{"formula": "Ni3GaBi", "sg": "#187", "xc": "MACE-MPA-0 (machine-learned potential)", "C44 [GPa]": 18.94, "Poisson's ratio (Hill)": 0.373, "polycrystalline longitudinal elastic wave velocity vl [km s⁻¹]": 4.005, "aggregate shear-wave velocity VS [km s⁻¹]": 1.800, "elastic-constant Debye temperature TD [K]": 240.9}
{"formula": "Ge5S2Se3", "sg": "#12", "case": "at 1 GPa", "xc": "r²SCAN", "cell volume per atom [Å³ per atom]": 20.8}
{"formula": "TeSe", "sg": "#74", "xc": "PBEsol", "density of electronic states g(E) within roughly 0.4 eV on either side of the Fermi level [states/eV per atom]": 0.525}
{"formula": "EuPbTe2", "sg": "R-3m", "case": "+0.8% uniaxial strain along [0001]", "xc": "PET-OMat-S (machine-learned potential)", "cell volume per atom [Å³ per atom]": 35.9}